When NaCaIBr₂ [P1̄] is calculated with r2SCAN+rVV10, the effective hole mass mh* along the direction of largest mass is 9.84 m0, the separation ΔE between the top valence band and the next lower band at the hole band edge is 0.15 eV, the minimum interband spacing to the next-higher band over near-edge electron states is 0.56 eV, the minimum splitting between the top two valence bands near the VBM is 0.02 eV, the energy separation between the CBM and the opposite-spin conduction band edge is 0.00 eV and the energy separation between the VBM and the opposite-spin valence band edge is 0.00 eV.
We ran r2SCAN meta-GGA on chalcopyrite ZnGeAs₂ [I4̄2d] and found that its effective hole mass mh* along the direction of largest mass is 0.33 m0, its DOS effective mass md* for holes is 0.43 m0, its separation ΔE between the top valence band and the next lower band at the hole band edge is 0.09 eV, its minimum splitting between the top two valence bands near the VBM is 0.02 eV and its averaged effective mass of the heavier carrier type (electron or hole) is 0.30 m0. Experimentally, it has a hole mass of 0.4 m_e (chalcopyrite).